We ran DFT-LDA on PbTiO3 (P21/m) (remark: doubtful: it includes the strain energy of another functional's geometry) and found that its formation enthalpy is -2.5 eV per atom. Measurements on PbTiO3 (macedonite, P4mm) find a formation enthalpy of -1198.7 kJ/mol, or -2.4847 eV/atom (298.15 K). When a (001)-oriented RhPt8Pd2 surface (C2/m) (thickness t = 17.8 Å) is calculated with optPBE-vdW, the E_vac − EF is 5.3 eV. We ran PBEsol+DMFT on gallium incorporated on the boron sublattice (site 2 of 3) in HfFeB4 (Cmmm) (substituted fraction x = 1/16) and found that its largest long-lived d-shell local moment in the paramagnetic state is 0.243 μB and its maximum short-time (τ = 0) d-shell moment is 1.686 μB. We ran GGA-PBEsol on a neutral Co vacancy in CoNi4 (R-3m) (35-atom cell) and found that its near-Fermi-level density of states (DOS, window half-width ≈ 0.4 eV) is 1.380 states/eV per atom, its spin polarisation near the Fermi level is -64.45 %, its net spin magnetisation per cell is 27.67 μB and its largest atomic spin magnetic moment is 1.758 μB. When the (101) surface of FePt5 (P4/mmm) (8.0 Å film) is calculated with GGA-PBEsol, the average nearest-neighbor distance ⟨dNN⟩ is 2.619 Å, the geometric slab thickness excluding atomic radii is 6.822 Å and the closest atom–atom distance is 2.553 Å. We ran GGA-PBEsol on a (010)-oriented InGaAl2P2Sb2 surface (Cm) (thickness t = 4.1 Å) and found that its surface formation energy is 0.4 J m⁻². When a (100)-oriented NbCuAl surface (I4mm) (thickness t = 5.7 Å) is calculated with GGA-PBEsol, the surface formation energy is 2.3 J m⁻². When TiRuAl5 (P4/mmm) is calculated with WC, the near-Fermi-level density of states (DOS, window half-width ≈ 0.4 eV) is 0.437 states/eV per atom. When zinc selenide (ZnSe) (R3m) is calculated with HISS, the calculated direct band gap is 2.801 eV. Experiment gives ZnSe (cubic, F-43m) a band gap of 2.67 eV (300 K). We ran GGA-PBEsol on InGa2N2As (P3m1) and found that its lattice constant a is 3.554 Å and its c-axis lattice parameter is 17.77 Å. We ran M08-HX on arsenic incorporated on the magnesium sublattice in wurtzite magnesium telluride (substituted fraction x = 1/18) and found that its calculated largest energy gap near the Fermi level is 3.426 eV, its calculated gap between the highest occupied and lowest unoccupied levels is 3.426 eV, its net spin magnetisation per cell is 1 μB and its largest atomic spin magnetic moment is 0.396 μB. Experimentally, undoped MgTe (β, wurtzite, P63mc) has a band gap of 3.49 eV (direct). When hafnium incorporated on the indium sublattice (site 2 of 5) in In5Al2PAs6 (Imm2) (substituted fraction x = 1/10) is calculated with GGA-PBEsol (remark: doubtful), the net spin magnetisation per cell is 0.167 μB and the largest atomic spin magnetic moment is 0.060 μB. We ran BEEF-vdW on V3B2 (P4/mbm) and found that its near-Fermi-level density of states (DOS, window half-width ≈ 0.2 eV) is 0.366 states/eV per atom. We ran r2SCAN+rVV10 on MoRh2Co (I4/mmm) and found that its near-Fermi-level density of states (DOS, window half-width ≈ 0.2 eV) is 0.563 states/eV per atom, its ⟨vF⟩ is 4.701 10⁵ m/s, its spin polarisation near the Fermi level is -10.61 % and its largest atomic spin magnetic moment is 1.866 μB. We ran HSE on nitrogen incorporated on the sulfur sublattice (site 5 of 5) in ordered CdS0.625Te0.375 (Cm) (substituted fraction x = 1/10) and found that its calculated largest energy gap near the Fermi level is 0.765 eV and its calculated gap between the highest occupied and lowest unoccupied levels is 0.000 eV. We ran B3PW91 on CdZn5O6 (Cm) and found that its calculated largest energy gap near the Fermi level is 2.252 eV and its calculated gap between the highest occupied and lowest unoccupied levels is 2.252 eV.